First-principles data

CaY₂RhO₆ (space group P2₁/c, no. 14) was studied in HSE, where its ε∞ equals 4.77, its n equals 2.18, its optical birefringence equals 0.092, its sub-bandgap reflectance equals 0.138 and its optical polarizability equals 16.7 Å³ per formula unit.